Simulation summary

r²SCAN predicts that Au$_{3}$Cu$_{4}$Pt (I4/mmm) has an orbital-resolved DOS at E$_{F}$ for Pt 5d (eV⁻¹ per Pt atom) of 0.25, an orbital-resolved DOS at E$_{F}$ for Cu 3d (eV⁻¹ per Cu atom) of 0.11 and an orbital-resolved DOS at E$_{F}$ for Au 5d (eV⁻¹ per Au atom) of 0.065.

r²SCAN gives Ta3Si (Pnma) an orbital-resolved DOS at E$_{F}$ for Ta 5d (eV⁻¹ per Ta atom) of 0.44 and an orbital-resolved DOS at E$_{F}$ for Si 3p (eV⁻¹ per Si atom) of 0.052.

r²SCAN predicts that CuBa$_{2}$O$_{2}$Se (P4/mmm) has an orbital-resolved DOS at E$_{F}$ for Ba 5d (eV⁻¹ per Ba atom) of 0.031, an orbital-resolved DOS at E$_{F}$ for Cu 3d (eV⁻¹ per Cu atom) of 0.11, an orbital-resolved DOS at E$_{F}$ for O 2p (eV⁻¹ per O atom) of 0.030 and an orbital-resolved DOS at E$_{F}$ for Se 4p (eV⁻¹ per Se atom) of 0.58.

r²SCAN predicts that IrCoBaAs$_{2}$ (I-4m2) has an orbital-resolved DOS at E$_{F}$ for Ba 5d (eV⁻¹ per Ba atom) of 0.52, an orbital-resolved DOS at E$_{F}$ for Co 3d (eV⁻¹ per Co atom) of 0.72, an orbital-resolved DOS at E$_{F}$ for Ir 5d (eV⁻¹ per Ir atom) of 0.53, an orbital-resolved DOS at E$_{F}$ for As 4s (eV⁻¹ per As atom) of 0.022 and an orbital-resolved DOS at E$_{F}$ for As 4p (eV⁻¹ per As atom) of 0.32.

r²SCAN gives Mg$_{4}$Ba$_{3}$Ge$_{4}$ (Immm) an orbital-resolved DOS at E$_{F}$ for Ba 5d (eV⁻¹ per Ba atom) of 0.11, an orbital-resolved DOS at E$_{F}$ for Ge 4s (eV⁻¹ per Ge atom) of 0.008 and an orbital-resolved DOS at E$_{F}$ for Ge 4p (eV⁻¹ per Ge atom) of 0.075.

r²SCAN predicts that Al$_{9}$Ag$_{2}$Y$_{3}$ (Immm) has an orbital-resolved DOS at E$_{F}$ for Y 4d (eV⁻¹ per Y atom) of 0.60, an orbital-resolved DOS at E$_{F}$ for Ag 4d (eV⁻¹ per Ag atom) of 0.059 and an orbital-resolved DOS at E$_{F}$ for Al 3p (eV⁻¹ per Al atom) of 0.16.

r²SCAN gives Ga$_{2}$In$_{4}$Mg$_{3}$ (C2/c) an orbital-resolved DOS at E$_{F}$ for In 5s (eV⁻¹ per In atom) of 0.11, an orbital-resolved DOS at E$_{F}$ for In 5p (eV⁻¹ per In atom) of 0.39, an orbital-resolved DOS at E$_{F}$ for Ga 4s (eV⁻¹ per Ga atom) of 0.089 and an orbital-resolved DOS at E$_{F}$ for Ga 4p (eV⁻¹ per Ga atom) of 0.38.

r²SCAN predicts that RuVAs (Pnma) has an orbital-resolved DOS at E$_{F}$ for V 3d (eV⁻¹ per V atom) of 0.27, an orbital-resolved DOS at E$_{F}$ for Ru 4d (eV⁻¹ per Ru atom) of 0.11, an orbital-resolved DOS at E$_{F}$ for As 4s (eV⁻¹ per As atom) of 0.003 and an orbital-resolved DOS at E$_{F}$ for As 4p (eV⁻¹ per As atom) of 0.032.

r²SCAN gives ZnAgIrLa$_{2}$ (P2$_{1}$/m) an orbital-resolved DOS at E$_{F}$ for La 5d (eV⁻¹ per La atom) of 0.84, an orbital-resolved DOS at E$_{F}$ for La 4f (eV⁻¹ per La atom) of 0.083, an orbital-resolved DOS at E$_{F}$ for Ir 5d (eV⁻¹ per Ir atom) of 0.21, an orbital-resolved DOS at E$_{F}$ for Ag 4d (eV⁻¹ per Ag atom) of 0.038 and an orbital-resolved DOS at E$_{F}$ for Zn 3d (eV⁻¹ per Zn atom) of 0.007.

r²SCAN gives Mg8Pd2Bi (C2/m) an orbital-resolved DOS at E$_{F}$ for Pd 4d (eV⁻¹ per Pd atom) of 0.099, an orbital-resolved DOS at E$_{F}$ for Bi 6s (eV⁻¹ per Bi atom) of 0.017 and an orbital-resolved DOS at E$_{F}$ for Bi 6p (eV⁻¹ per Bi atom) of 0.35.

r²SCAN predicts that GaRh$_{4}$Mg$_{2}$Si (P4/mmm) has an orbital-resolved DOS at E$_{F}$ for Rh 4d (eV⁻¹ per Rh atom) of 0.26, an orbital-resolved DOS at E$_{F}$ for Ga 4s (eV⁻¹ per Ga atom) of 0.028, an orbital-resolved DOS at E$_{F}$ for Ga 4p (eV⁻¹ per Ga atom) of 0.11 and an orbital-resolved DOS at E$_{F}$ for Si 3p (eV⁻¹ per Si atom) of 0.12.

r²SCAN predicts that Ga$_{8}$Ag$_{3}$Sr$_{3}$ (Immm) has an orbital-resolved DOS at E$_{F}$ for Sr 4d (eV⁻¹ per Sr atom) of 0.39, an orbital-resolved DOS at E$_{F}$ for Ag 4d (eV⁻¹ per Ag atom) of 0.053, an orbital-resolved DOS at E$_{F}$ for Ga 4s (eV⁻¹ per Ga atom) of 0.041 and an orbital-resolved DOS at E$_{F}$ for Ga 4p (eV⁻¹ per Ga atom) of 0.30.

r²SCAN gives AlPd$_{3}$Ca$_{3}$ (Cmcm) an orbital-resolved DOS at E$_{F}$ for Ca 3d (eV⁻¹ per Ca atom) of 0.31, an orbital-resolved DOS at E$_{F}$ for Pd 4d (eV⁻¹ per Pd atom) of 0.18 and an orbital-resolved DOS at E$_{F}$ for Al 3p (eV⁻¹ per Al atom) of 0.73.

r²SCAN gives Ga$_{6}$NiSr (P4/mmm) an orbital-resolved DOS at E$_{F}$ for Sr 4d (eV⁻¹ per Sr atom) of 0.24, an orbital-resolved DOS at E$_{F}$ for Ni 3d (eV⁻¹ per Ni atom) of 0.24, an orbital-resolved DOS at E$_{F}$ for Ga 4s (eV⁻¹ per Ga atom) of 0.036 and an orbital-resolved DOS at E$_{F}$ for Ga 4p (eV⁻¹ per Ga atom) of 0.20.

r²SCAN predicts that LaAuPb (P63/mmc) has an orbital-resolved DOS at E$_{F}$ for La 5d (eV⁻¹ per La atom) of 0.29, an orbital-resolved DOS at E$_{F}$ for La 4f (eV⁻¹ per La atom) of 0.042, an orbital-resolved DOS at E$_{F}$ for Au 5d (eV⁻¹ per Au atom) of 0.040, an orbital-resolved DOS at E$_{F}$ for Pb 6s (eV⁻¹ per Pb atom) of 0.015 and an orbital-resolved DOS at E$_{F}$ for Pb 6p (eV⁻¹ per Pb atom) of 0.10.

r²SCAN gives CoNi2IrAl4 (R-3m) an orbital-resolved DOS at E$_{F}$ for Co 3d (eV⁻¹ per Co atom) of 0.41, an orbital-resolved DOS at E$_{F}$ for Ni 3d (eV⁻¹ per Ni atom) of 0.50, an orbital-resolved DOS at E$_{F}$ for Ir 5d (eV⁻¹ per Ir atom) of 0.48 and an orbital-resolved DOS at E$_{F}$ for Al 3p (eV⁻¹ per Al atom) of 0.15.